DFT results

strontium yttrium sulfide (Sr₂YS₃) [I4/mmm, no. 139], dilute limit of O doping; r²SCAN+rVV10; heat of solution of oxygen on the sulfur sublattice: -5.19 eV; S-site substitutional solution enthalpy of O at solute saturation: 1.37 eV; ΔV per O-for-S substitution: -15.0 Å3